With r2SCAN+rVV10, we obtain for layered hexagonal (held flat) AlN with Sc on 50% of the cation sites (clamped to the wurtzite phase's (0001) plane at -1% biaxial strain, one quasi-random Al24Sc24N48 cell) a volume per cation site of 21.86 Å³, a c/a ratio of 1.342 and an average in-plane normal stress, (σ$_1$ + σ$_2$)/2, tension positive of -20.5 GPa.